First-principles data

WRh (Pm-3m) by GGA-PBE -> formation energy 0.39 eV/atom
As₃Sb (Pm), P = 0.5 GPa by GGA-PBEsol (remark: without LO-TO splitting) -> highest phonon wavenumber at q = 0 (without LO–TO splitting) 212 cm-1
Ba₂GaO₆Sb (P4/mmm) by GGA-PBEsol -> mean atomic volume 13.2 Å3/atom
MoSe₂Te₂W (Cm), -2.4% strain applied along the [010] axis by rev-vdW-DF2 -> unit-cell parameter a 28.22 Å, cell length b 3.335 Å, lattice parameter c 5.926 Å, ρ 8.438 g/cm^3, mean distance to the closest neighbouring atom 2.600 Å, shortest Mo–X distance (X in the first shell) 2.536 Å
SnGe2N4 (P21/m), -1.5% biaxial strain in the (100) plane by r2SCAN meta-GGA -> theoretical smallest direct gap 1.667 eV
NiPdRh4S8 (F-43m), +1.2% biaxial strain in the (001) plane by GGA-PBE -> density of states N(E) averaged over approximately EF ± 0.4 eV 0.632 states/eV per atom, strain energy per atom 2.208 meV atom⁻¹, half-trace of the in-plane stress tensor (compression negative) 1.468 GPa
CaCr₂O₈Si₂ (P-3c1) by PBE+U -> total magnetic moment per atom 0.00 μB/atom
PbSSnTe (Pmn2₁), -1% equibiaxial strain in (010) by rev-vdW-DF2 -> longest Pb bond length in the first coordination shell 2.887 Å, lattice strain Δd/d0 of the (010) planes 0.228 %
AlInN₃Sc (Imm2) by GGA-PBEsol -> theoretical band-gap energy 1.86 eV
NbWMoSi6 (Fmm2) by GGA-PBEsol -> density of states N(E) averaged over approximately EF ± 0.2 eV 0.289 states/eV per atom
magnesium dibromide (P4₂/mnm) by GGA-PBEsol -> mean high-frequency relative permittivity 3.660
SnTe₃Zr (R3m) by GGA-PBEsol -> formation energy -0.39 eV/atom